Simulation summary

[MACE-MPA-0 (machine-learned potential)] MgCdCu4 (I-4m2): energy of mixing from MgCu2 and CdCu2 in the Fd-3m structure = -18.68 meV/atom